Formula & Case & Method & Remark & Log10 of the rate constant of the reaction from the adsorbed state in s⁻¹ (250 °C) \\
\hline
SiOCH, modeled as methylated amorphous SiO$_2$ with 2.8 Si-CH$_3$ and 1.4 OH per nm² & reaction O-[C6H15Si]* + Ru(EtCp)2 → O-Ru(EtCp)* + [C6H15Si]EtCp (Ru(EtCp)2 = bis(ethylcyclopentadienyl)ruthenium) at a full inhibitor layer of butyl(dimethylamino)dimethylsilane (bound by SiMe2(nBu)(NMe2) + H* → SiC6H15* + C2H7N; 0.7 per nm²), 1.45 nm² periodic slab, gas held at 10 Pa & transition-state theory on HSE06-D3(BJ)//r2SCAN+rVV10 & not checked against measurements; a higher saddle may lie on the way; from a constrained structure, not a true saddle; one patch of a glass that a learned potential made; the slab may have a lower form; with estimated vibrations & -24.7 \\
a-Si$_3$N$_4$ with 4.3 NH$_2$/nm² and 4.3 NH/nm² & reaction N-[C4H8O]* + Ru(EtCp)(dmpd) → N-Ru(EtCp)* + [C4H8O]dmpd* (Ru(EtCp)(dmpd) = (2,4-dimethylpentadienyl)(ethylcyclopentadienyl)ruthenium) at a full inhibitor layer of butanal (bound by butanal → C4H8O*; 0.9 per nm²), 1.16 nm² periodic slab, gas held at 10 Pa & transition-state theory on rev-vdW-DF2//r2SCAN+rVV10 & not checked against measurements; crowded by its periodic images; from a constrained structure, not a true saddle; its edge-sharing tetrahedra may be unusually reactive; one patch of a glass that a learned potential made; the slab has a lower form; with estimated vibrations & -46.1 \\
a-HfO$_2$ (6.7 OH/nm²) & reaction AlMe3 → AlMe2* + Me* (AlMe3 = trimethylaluminium), 1.19 nm² periodic slab, gas held at 10 Pa & transition-state theory on optB88-vdW//r2SCAN+rVV10 & r2SCAN+rVV10 missed its lab check on sticking probabilities; one patch of a glass that a learned potential made; with estimated vibrations & 6.9 \\